Computed values

When the (100) surface of Rh2Cu5 (C2/c) (11.4 Å film) is calculated with r2SCAN+D3(BJ), the electronic density of states near the Fermi level (within about 0.2 eV) is 1.016 states/eV per atom.